Simulation summary

formula & space group & case & method & minimum S–S nearest-neighbor distance [angstrom] & shortest S–Al distance [angstrom] & shortest S–Ru distance [angstrom] & minimum Al–Al nearest-neighbor distance [angstrom] & shortest Al–Ru distance [angstrom] & minimum Ru–Ru nearest-neighbor distance [angstrom] \\
\hline
RuAl & Pm-3m & randomly placed S atoms on Al sites, 2.8 per 100 lattice sites, or 6% of the Al sites & PBEsol & 3.21 & 2.92 & 2.31 & 2.78 & 2.47 & 2.76 \\